{"formula": "amorphous SiO2 with 4.1 OH per 100 Å² of surface", "case": "WF6 adsorbed on a full inhibitor layer of bis(dimethylamino)dimethylsilane (bound by SiMe2(NMe2)2 + H* → SiC4H12N* + C2H7N; 2.1 per nm²), less one molecule per cell,, surface cell area 1.45 nm²", "xc": "r2SCAN+rVV10", "remark": "not checked against measurements; one patch of a glass that a learned potential made; the reference layer relaxed to a lower form; the slab has a lower form", "molecular adsorption energy, E(surface + molecule) − E(surface) − E(molecule) [eV]": -0.45}
{"formula": "zinc-blende SiGe", "sg": "F-43m", "case": "Cu in an interstitial position, an ordered alloy, charge 0, spin 1/2, about Td symmetry, nucleus: Si with 4 Ge at 2.40 Å, 4.61 Å from the atom with the most spin, mean of 12 alike", "xc": "r2SCAN on HSE06 geometries", "remark": "probably depends on the cell's size; the isotropic part lacks core polarization", "isotropic hyperfine constant a(²⁹Si) [MHz]": -4.25, "²⁹Si anisotropic hyperfine parameter b (with A∥ = a + 2b) [MHz]": -1.23}
{"formula": "Mo(110) (clean surface)", "case": "Mo(CO)6 adsorbed on a full inhibitor layer of hexafluoroacetylacetone (enol) (bound by Hhfac → C5HO2F6* + ½ H2; 2.6 per nm²), surface cell area 1.54 nm²", "xc": "rev-vdW-DF2//r2SCAN+rVV10", "remark": "not checked against measurements", "molecular adsorption energy, E(surface + molecule) − E(surface) − E(molecule) [eV]": -0.31}
{"formula": "SiCl3CH2CHCH2* → SiCl2CH2CHCH2* + Cl* on Ni/Si-terminated NiSi(111)", "xc": "optB88-vdW//rev-vdW-DF2", "remark": "not checked against measurements", "ΔE_rxn (species adsorbed separately) [eV]": -1.12}
{"formula": "bcc Mo(110) / about 7 Å of melt-quenched MoO2 / bcc W(110) junction", "case": "the lowest in energy of 3 small samples, listed from the bottom up, strained by up to 0.3%, close-packed rows parallel", "xc": "DFT (r2SCAN)", "remark": "this method missed its lab check; a learned potential made the glass; the film has reacted with the leads", "minimum rigid work of separation over all cuts [J/m2]": 2.45, "relaxed work of separation at the weakest unrelaxed cut [J/m2]": 1.20, "rigid-cut work of separation, lower Mo/MoO2 [J/m2]": 6.36, "W_sep (rigid), MoO2 to upper W [J/m2]": 9.38}
{"formula": "the reaction Rh(C2H4)2(acac)(g) + 7 HCOOH(g) → Rh(s) + 16 CO(g) + 29/2 H2(g)", "case": "acac: acetylacetonate", "xc": "rev-vdW-DF2", "remark": "this method missed its lab check, putting depositions too far uphill", "reaction energy (electronic) [eV]": 20.16, "reaction free energy at 200 °C with each gas at 1 bar [eV]": 1.69, "reaction free energy at 300 °C with each gas at 1 bar [eV]": -1.38, "reaction free energy at 400 °C with each gas at 1 bar [eV]": -4.48}
{"formula": "α-GeSe", "case": "Y on the Ge site", "xc": "DD-RSH-CAM + a hydrogenic model with r2SCAN's band mass", "remark": "this method missed its lab check", "(+1/0) CTL above the VBM [eV]": 1.28, "(+1/0) CTL below the CBM [eV]": 0.01}
{"formula": "gas-phase dissociation Mo(NtBu)Me2 → MoMe2 + NtBu", "xc": "r2SCAN-D4//ωB97X-D3(BJ)", "remark": "not checked against measurements", "BDE(0 K) [eV]": 4.34}
{"formula": "amorphous In-Ga-Zn-O (In:Ga:Zn = 3:2:1)", "case": "O atom (bonded to 1 In, 2 Ga and 1 Zn; 3.64 Å from the defect) at interstitial H (charge -1; as a hydroxyl; nearest metals Zn at 2.6 Å, Ga at 2.6 Å, In at 2.8 Å, Ga at 2.9 Å and Zn at 3.3 Å)", "xc": "DFT (r2SCAN)", "remark": "such values missed their lab check; a learned potential made the glass; metals trap two of the electrons, and in HSE06 such forms are almost never as stable as charge +1; includes a lasting rearrangement of the glass", "¹⁷O C_Q [MHz]": 3.09, "η (EFG)": 0.33}
{"formula": "polar orthorhombic (Pca21) ZrO2 with Ce on 12.5% of the cation sites", "case": "(111) layer strained biaxially by -2%, random alloy modelled by a single Zr28Ce4O64 SQS, no domain walls, long axis as 1 and polarization direction as 3, fluorite taken as the nonpolar reference", "xc": "DFT (r2SCAN)", "remark": "not checked against measurements", "second-order elastic constant C44 [GPa]": 78, "second-order elastic constant C55 [GPa]": 76, "second-order elastic constant C66 [GPa]": 112}
{"formula": "SiH2Cl2 adsorbed on bare In0.5Ga0.5As(110)", "case": "coverage 0.69 per nm², reacted: split into SiH2Cl (on As) and Cl (on Ga), 1 Si-Cl bond opened", "xc": "ωB97M-V//r2SCAN+rVV10", "remark": "the same calculation in r2SCAN+rVV10 missed its lab check; the alloy is an ordered stand-in; other products may be lower", "reactive adsorption energy from the gas (negative if exothermic) [eV]": -1.30}
{"formula": "pristine m-ZrO2(-111)", "case": "ordered monolayer of the alcohol C18H38O (R-OH → RO* + H*, R = octadecyl, H* on a surface anion), Γ = 2.25 molecules nm⁻², 1/cell", "xc": "rev-vdW-DF2", "remark": "this kind of calculation missed its lab check", "SAM thickness (uncoated surface's top atom to molecules' top atom, H atoms excluded) [Å]": 10.3}
{"formula": "bare, unpassivated (100) MgO", "case": "C atom (in CHO2; bonded to H and 2 O) of reacted HCOOH (split into CHO2 (on Mg) and H (on O)), at a coverage of 0.71/nm²", "xc": "r2SCAN ΔSCF on r2SCAN+rVV10 geometries", "remark": "not checked against measurements; other products may be lower; less sure, as electrons probably drifted into a level that the hole pulls down", "E_B(C 1s) − E_B(C 1s of gaseous HCOOH, site bonded to H and 2 O) [eV]": -2.93, "final-state (screening) part of the C 1s shift (relative to C bonded to H and 2 O in gaseous HCOOH) [eV]": -1.79}
{"formula": "N at the (11-24)[1-100] symmetric tilt grain boundary in hcp Ru", "case": "most stable interstitial site, one solute atom per 0.65 nm²", "xc": "DFT (r2SCAN)", "remark": "this method missed its lab check", "E_seg vs. interstitial solute in bulk Ru (E_seg < 0: segregation favored) [eV]": -1.81}
{"formula": "gaseous [La(nPr)3]2", "xc": "PBE0-D3(BJ)", "total dipole moment [D]": 0.85, "HOMO eigenvalue [eV]": -5.15, "computed ΔE_HOMO-LUMO [eV]": 4.76, "zero point energy [kJ/mol]": 1441.7, "S° at T = 298 K [J/(mol K)]": 868, "wavenumber of the strongest IR-active mode in the harmonic approximation [cm^-1]": 3036}
{"formula": "ZrBr4", "sg": "P2/c", "xc": "rev-vdW-DF2", "remark": "has imaginary modes", "shortest bromine-zirconium distance [Å]": 2.487}